crystal, space group, case, method, effective mass of electrons [mₑ]
monoclinic ordered Sn₀.₁₂₅Ge₀.₈₇₅S₀.₂₅Se₀.₇₅, Pm, biaxially strained by +0.8% in the (001) plane, rev-vdW-DF2, 0.24
GeSiAs2O, Cc, on the lattice of GeSiSb2O, DFT-PBEsol, 0.58
In2GaP3, Imm2, +0.8% uniaxial strain along [010], DFT-PBEsol, 0.06
Mg2ZrSiO6, R3, -, RPBE, 1.10
monoclinic ordered Sn₀.₅Si₀.₅O₂, P2, "biaxially strained by +2.4% in the (100) plane, cell otherwise fixed", DFT-PBEsol, 0.48
α-LiBO₂, -, "biaxially strained by -1.5% in the (001) plane, cell otherwise fixed", DFT-r2SCAN, 0.63
AlInGa2O6, P-3m1, -, SCAN, 0.27
HAlO2, -, "sheet, +1.2% uniaxial strain in its plane, at right angles to a shortest lattice vector", revPBE, 0.55